DFT results

Sc₄InAl, film, in (11-20) orientation,, about 7 Å thick; DFT-HSE06; calculated bandgap: 0.00 eV
HfTi2Te6, Bi substituting for Ti in a sheet, 1 in 8; DFT-HSE06; work function φ: 5.07 eV
Zr3InC in Pm-3m; TM (remark: doubtful: it includes the strain energy of another functional's geometry); ΔH_f: -0.65 eV atom⁻¹
Ti₂Ta₂Co in No. 139, neutral tantalum vacancy defect (Vac_Ta), 25-atom cell; DFT-PBEsol; average outward displacement of the defect's nearest neighbors: -0.025 Å; largest displacement magnitude among host-lattice atoms: 0.177 Å